First-principles data

Crystal & Space group & Functional & Theoretical energy gap [eV] \\
\hline
rock-salt CTa & #225 & BEEF-vdW & 0.00 \\